{"formula": "InGaZnO4 (amorphous, quench rate = 270 K/ps)", "case": "Ga atom (bonded to 5 O; 3.23 Å from the defect) at interstitial H (charge -1; as H on metal; nearest metals Ga at 1.7 Å, Ga at 1.8 Å, Ga at 2.5 Å, In at 2.8 Å and Ga at 3.2 Å)", "xc": "LAK on r2SCAN geometries", "remark": "such values missed their lab check; a learned potential made the glass; usually not the lowest form at this charge; includes a lasting rearrangement of the glass; the sign means little, as η is near 1", "⁷¹Ga quadrupolar coupling constant C_Q [MHz]": -22.1}